InGaZnO4 in the amorphous state, Zn atom (bonded to 4 O; 3.43 Å from the defect) at interstitial H (charge +1; as a hydroxyl; nearest metals Ga at 2.5 Å, Ga at 2.6 Å, In at 2.6 Å, Ga at 2.9 Å and Zn at 3.1 Å) | HSE06 on r2SCAN geometries (remark: such values missed their lab check; a learned potential made the glass) | ⁶⁷Zn C_Q: 21.1 MHz